Simulation summary

Formula; Symmetry; Case; Theory; Remark; Result
RbMg₄P₂Bi; R3̄m; -; r2SCAN; -; "mass per unit volume 3.485 g/cm3; mean NN distance 2.701 Å; lattice parameter a 4.462 Å; c 37.60 Å; d_avg (Mg site to first-shell neighbours) 2.578 Å"
Zr₄FeNi; I422; -; BLYP; -; DOS within ~0.4 eV of E_F 1.147 states/eV per atom
BeZnS₂; P4̄m2; (001) in-plane biaxial strain of +1.5%; PBEsol; without LO-TO splitting; ω_max(Γ) 553 1/cm
Sr2Cu2Al; Immm; -; PBEsol; without LO-TO splitting; ω_max(Γ) 295 1/cm
HgSc₄Sb₄S; R3m; -; PBEsol; -; atomic volume 32.7 Å3/atom
NaBrCl₂; P6₃/mmc; -; PBEsol+D4; -; atomic volume 29.0 Å3/atom
HgIn₄As₄S; R3m; -; MACE-MPA-0 (machine-learned potential); -; "elastic stiffness c44 16.84 GPa; VRH Poisson's ratio 0.333; longitudinal sound velocity v_l (polycrystalline) 3.686 km/s; transverse sound velocity v_t of the polycrystalline aggregate 1.843 km/s; θ_D from elastic constants 199.4 K"
TaPd2Ni; P4/mmm; -1.2% biaxial strain in the (001) plane; LDA; -; atomic volume 13.6 Å3/atom
BaSb₂B₂O₇; R32; -; SevenNet-l3i5+D3(BJ) (machine-learned potential); without LO-TO splitting; ω_max(Γ) 993 1/cm
Pd₇Au; Fm3̄m; -; r2SCAN; -; atomic volume 15.2 Å3/atom
Na4CuNCl2; Immm; -; HSE12s; -; atomic volume 21.8 Å3/atom
Al6P3As2Sb; Pmm2; -; PBEsol; -; "transverse sound velocity v_t of the polycrystalline aggregate 3.508 km/s; θ_D from elastic constants 411.8 K"